Simulation summary

[vdW-DF-C09] TaWS4 (space group P-3m1, #164), Br_S (site 4 of 4), 1 in 24 (remark: doubtful: it includes the strain energy of another functional's geometry): substitution energy = 0.0 eV
[PBE+D3(BJ)] zirconium ditelluride (ZrTe2) (space group P-3m1, #164), isolated sheet, 3 layers: work function = 4.9 eV
[DFT-LDA] FeCu3 (space group P4/mmm, #123), (110)-oriented surface, 7.2 Å film: magnetic moment = 0.7 μB/atom
[rSCAN] Au (space group Fm-3m), (001) surface, 12.4 Å film: work function = 5.2 eV [expt.: work function = 5.47 eV (fcc, single crystal, (001) face)]
[r²SCAN] SrAg2Si2 (space group I4/mmm, #139): density of states within about 0.4 eV of the Fermi level = 0.294 states/eV per atom
[GFN1-xTB (tight binding)] ordered Ge0.25Si0.75 (space group R3m, #160), under +4.5% of biaxial strain in the (0001) plane ({111} on the underlying cubic axes): theoretical widest gap near the Fermi level = 0.291 eV, theoretical gap between filled and empty levels = 0.291 eV
[HSE] CdMg3ZnTe5 (space group Pm) (remark: doubtful: it includes the strain energy of another functional's geometry): energy of mixing from CdZn4Te5 and CdMg4Te5 in the Cm structure = 6.672 meV/atom
[PET-OMat-S (machine-learned potential)] GaVC2 (space group R3m, #160), (11-20)-oriented surface, 8.2 Å film: surface energy = 1.7 J/m2